Calculated properties

tetragonal CaCo2Si2 in I4/mmm | r²SCAN | ρ_ph(300 K) in the ab plane 14.13 μΩ-cm | ρ_ph(300 K) along c 8.407 μΩ-cm | electron-phonon coupling constant λ 0.179 | conduction-electron mean free path at 300 K 14.66 nm
cubic Laves phase ZrCo2, +1.6% uniaxial deformation along [001], cell otherwise fixed | GGA-PBEsol | ρ_ph(300 K) in the ab plane 46.03 μΩ-cm | ρ_ph(300 K) along c 44.66 μΩ-cm | electron-phonon coupling constant λ 0.541 | conduction-electron mean free path at 300 K 2.081 nm
tetragonal NbNiSi in I4/mmm | r²SCAN | ρ_ph(300 K) in the ab plane 34.31 μΩ-cm | ρ_ph(300 K) along c 20.19 μΩ-cm | electron-phonon coupling constant λ 0.249 | conduction-electron mean free path at 300 K 5.874 nm
tetragonal YTiSb in P4/nmm | r²SCAN | ρ_ph(300 K) in the ab plane 33.57 μΩ-cm | ρ_ph(300 K) along c 136.5 μΩ-cm | electron-phonon coupling constant λ 0.316 | conduction-electron mean free path at 300 K 4.210 nm
tetragonal TaTiZnGa in I-4m2, cell parameters taken from ZrTiZnGa | GGA-PBEsol | ρ_ph(300 K) in the ab plane 19.93 μΩ-cm | ρ_ph(300 K) along c 62.38 μΩ-cm | electron-phonon coupling constant λ 0.421 | conduction-electron mean free path at 300 K 5.454 nm
tetragonal WCu4Al3 in P4/mmm | r²SCAN (remark: doubtful) | ρ_ph(300 K) in the ab plane 17.30 μΩ-cm | ρ_ph(300 K) along c 27.03 μΩ-cm | electron-phonon coupling constant λ 0.482 | conduction-electron mean free path at 300 K 12.49 nm
trigonal PdTeSe in P3m1 | r²SCAN | ρ_ph(300 K) in the ab plane 24.89 μΩ-cm | ρ_ph(300 K) along c 29.92 μΩ-cm | electron-phonon coupling constant λ 0.486 | conduction-electron mean free path at 300 K 6.412 nm
tetragonal PtNiCu2 in I4/mmm | r²SCAN | ρ_ph(300 K) in the ab plane 5.833 μΩ-cm | ρ_ph(300 K) along c 6.806 μΩ-cm | electron-phonon coupling constant λ 0.216 | conduction-electron mean free path at 300 K 13.92 nm